{"compound": "Ba2In3GaO8", "space_group": "P3", "method": "SG4", "electron effective mass [m_e]": 0.29}
{"compound": "Cu₂MnGaSe₄", "space_group": "I4̄2m, no. 121", "method": "r2SCAN", "density of states within about 0.2 eV of the Fermi level [states/eV per atom]": 0.331, "spin polarisation near the Fermi level [%]": 96.97, "largest spin moment on one atom [μB]": 4.027}